AgSnSb (F4̄3m), ε_[001] = +1.5%, uniaxial / DFT (r2SCAN) (remark: without LO-TO splitting) / highest phonon wavenumber at q = 0 (without LO–TO splitting): 105 1/cm
Ca₃MgCu₂ (P4/mmm), (100) in-plane biaxial strain of -0.5% / hybrid DFT (HSE06) / average volume per atom: 26.2 Å^3/atom
Ta₈MnMo (P1̄), 2.5 GPa / DFT (r2SCAN) / frequency of the lowest Γ-point optical mode (negative values denote imaginary frequencies): 109.8 1/cm
beta-PdCu / DFT (PBEsol) / density of states within about 0.2 eV of the Fermi energy: 1.003 states/eV per atom / average electron speed at the Fermi level: 3.056 10⁵ m/s
Sc₂Pd₃Pt (R3̄m) / hybrid DFT (HSE06) / calculated electronic band gap: 0.00 eV
LaH₂Br (R3̄m), 1.5 GPa / HSE06+BSE (remark: doubtful) / binding energy E_bind of the lowest momentum-direct exciton: 0.506 eV / first bright exciton energy E_X: 3.231 eV / real part of the complex refractive index at 589 nm with excitonic effects: 2.369
Sr₂AuAs (R3̄m) / DFT (PBEsol) / formation energy from the elements: -0.85 eV per atom
MgLaCuP₂ (P3m1) / DFT-LDA / electron effective mass: 0.47 m_0
CuIrS₂ (P2₁/m) / r²SCANh (remark: doubtful) / calculated electronic band gap: 1.83 eV
ScHf₄Cu (P4/mmm) / hybrid DFT (HSE06) / density of states within about 0.2 eV of the Fermi energy: 0.581 states/eV per atom
Ga₅C₃N (P6₃mc) / PET-MAD-S 1.6 (machine-learned potential) / K_0: 150 GPa
Al2Se2Te (I41md), -4.5% uniaxial strain along [100], other dimensions held / DFT (r2SCAN) / frequency of the lowest Γ-point optical mode (negative values denote imaginary frequencies): 54.24 1/cm / average ε_∞: 5.559 / mean long-wavelength refractive index: 2.358
Hf3V2In (Cmmm) / HISS / density of states within about 0.2 eV of the Fermi energy: 0.243 states/eV per atom / spin polarization ratio near the Fermi energy: -66.60 % / maximum atom-resolved spin moment: 2.545 μ_B
LaCo₂Al₂B (P4/mmm) / hybrid DFT (HSE06) / total magnetic moment per atom: 0.26 μ_B/atom
TaGe (I4₁md) / DFT (r2SCAN) (remark: without LO-TO splitting) / highest phonon wavenumber at q = 0 (without LO–TO splitting): 256 1/cm
AgMnO2 (C2/m), +1% biaxial strain in the (100) plane / DFT (r2SCAN) (remark: not the ground state) / maximum atom-resolved spin moment: 3.490 μ_B / elastic strain energy: 1.564 meV/atom / mean in-plane stress σ_∥ (positive = tensile): 2.002 GPa
LiYTe₂ (I4₁/amd) / DFT (PBEsol) (remark: doubtful) / average ε_∞: 9.586 / mean long-wavelength refractive index: 3.096
IST (In₃SbTe₂) (I4/mmm) / DFT (r2SCAN) / formation energy from the elements: -0.31 eV per atom
W₄S₂TeSe₅ (Cm) / r²SCAN+rVV10 / formation energy from the elements: -0.62 eV per atom
Zn2HfO4 (C2/m), +0.5% biaxial strain in the (010) plane / MACE-MPA-0+D3(BJ) (machine-learned potential) (remark: without LO-TO splitting) / highest phonon wavenumber at q = 0 (without LO–TO splitting): 704 1/cm
FeSeS (Pmn2₁), +2.25% shear, axes [010] and [001] / DFT (PBEsol) (remark: without LO-TO splitting) / highest phonon wavenumber at q = 0 (without LO–TO splitting): 430 1/cm
VMo₂W₃ (P4/mmm) / MACE-MPA-0 (machine-learned potential) / formation energy from the elements: -0.06 eV per atom
W₂Mo₂Si₇Ge (I4mm) / optB88-vdW / average volume per atom: 14.1 Å^3/atom
TaIr₂B₄ (Immm) / DFT (PBEsol) / frequency of the lowest Γ-point optical mode (negative values denote imaginary frequencies): 73.17 1/cm
InGa₄NAs₄ (R3m) / GFN1-xTB (tight binding) (remark: without LO-TO splitting) / highest phonon wavenumber at q = 0 (without LO–TO splitting): 449 1/cm
BaMg₂P₂O₈ (P3̄) / DFT (PBEsol) / C33: 103.4 GPa / C44: 22.00 GPa / ν_H: 0.349 / longitudinal wave velocity of the polycrystalline aggregate: 5.808 km/s / polycrystalline transverse sound velocity: 2.795 km/s / θ_D^el: 377.4 K
HfSn2S4Se2 (Cm), +2.4% biaxial strain in the (001) plane / rVV10 / elastic strain energy: 9.960 meV/atom / mean in-plane stress σ_∥ (positive = tensile): 2.581 GPa
BaCa₂Y (P4/mmm) / r²SCAN+SOC / calculated electronic band gap: 0.00 eV
ZnPb₃Sn₂Te₆ (C2/m) / hybrid DFT (HSE06) / calculated minimum direct energy gap: 0.780 eV
YHfAg4 (Cmmm) / DFT (r2SCAN) / ρ(300 K): 19.1 μΩ-cm
YVS₄ (P1̄) / rVV10 / average volume per atom: 24.6 Å^3/atom
Ga₃Al₂P₃Sb₂ (R3m) / DFT (PBEsol) / K_0: 67 GPa